Simulation summary

We ran r²SCAN+rVV10 on Co substituting for Al at the coincidence interface of Al-terminated θ-CuAl2(001) with two sheets of graphene (lowest-energy configuration, one solute atom per 1.08 nm² of interface, 3:20 surface-cell coincidence, in-plane rotation of 15°, in-plane strains of 3.5% and -0.4% in the graphene) (remark: an idealized interface, with no sites tried inside the graphene) and found that its shortest Co-Al distance from the solute is 2.43 Å, its shortest Co-Cu distance from the solute is 2.54 Å, its Hirshfeld magnetic moment of the Co solute is 1.40 μB and its Voronoi volume of the Co solute is 14.1 Å³.